Simulation summary

At the DFT-r2SCAN level, Li on Nb's site in NbC in Fm-3m (rich limits set by the pure elements or spontaneous vacancies, ignoring other compounds) (remark: not checked against measurements; may not be converged with the cell's size) shows a solution energy (Nb-rich, Li from bulk Li) of 0.65 eV and a solution energy (C-rich, Li from bulk Li) of 0.59 eV.

At the DFT-HSE06 level, a Cu substitutional on Si in 3C-SiC (3C polytype, charge -1, spin 1, about C3v symmetry, nucleus: C with 3 Si at 1.82 Å and 1 Cu at 1.99 Å, 1.99 Å from the atom with the most spin) shows an isotropic ¹³C hyperfine coupling a of -2.76 MHz, an axial ¹³C hyperfine coupling b (A∥ = a + 2b) of -0.56 MHz, a net spin on the atom (in its Voronoi cell) of 0.034 electrons and a net p spin on the atom (in its PAW sphere) of 0.018 electrons.

According to DD-RSH-CAM, Sn on Nb's site in B-Nb2O5 in C2/c (remark: this method missed its lab check on levels) has a classical barrier to nonradiative capture (electron capture at charge 0) of 0.25 eV.

At the DD-RSH-CAM level, As on F's site in CaF2 in Fm-3m shows a displacement of the As atom from the lattice site (charge +4) of 2.06 Å.

According to DFT-PBEsol, diffusion of Ru along the fcc Cu Σ5 (310)[001] symmetric tilt GB (remark: the same calculation in r2SCAN missed its lab check; may depend on the cell's width) has a migration barrier of the Ru interstitial or interstitialcy (along [1-30]) of 1.51 eV.

According to r2SCAN+rVV10, the band of the umbrella of CH3 bonded to Al (one mode per cell) at the reacting site after the step SiMe3* → SiMe2* + Me* (earlier: SiMe3(NMe2) dissociates at its bond to NMe2) on Al(111) with no preadsorbed species (1.1 nm² per periodic cell) (remark: not checked against measurements; the product may have lower forms) has an infrared intensity (per cell, field normal to the surface) of 3.7 km/mol.

At the DFT (LDA) level, Gd,F-codoped polar orthorhombic Hf0.5Zr0.5O2 (Pca2₁) with Gd on 12.5% of cation sites and F on 6.25% of anion sites (σ = 0, single SQS configuration, Hf14Zr14Gd4O60F4) (remark: not checked against measurements) shows a mean optical permittivity of 5.09.

At the TASK level, an O vacancy with added Cl near the interface of SiO2 on Si0.75Ge0.25(001) strained to Si (d_int = 0.3 Å (in Si0.75Ge0.25, from interface #1)) (remark: one site in one model; a metastable level in HSE06; the same calculation in HSE06 missed its lab check) shows a transition level above valence band of Si0.75Ge0.25 (+1/0) of 0.65 eV and a transition level above valence band of Si0.75Ge0.25 (0/-1) of 0.29 eV.